First-principles data

In2RhLi (Fm-3m) by PET-OMAD-S (machine-learned potential) -> longitudinal wave velocity of the polycrystalline aggregate 4.176 km s⁻¹, speed of sound (shear waves, polycrystal) 2.112 km s⁻¹, ΘD (elastic) 276.5 K
MnW3 (Fm-3m) by SevenNet-l3i5 (machine-learned potential) -> longitudinal wave velocity of the polycrystalline aggregate 4.408 km s⁻¹, speed of sound (shear waves, polycrystal) 1.801 km s⁻¹, ΘD (elastic) 247.3 K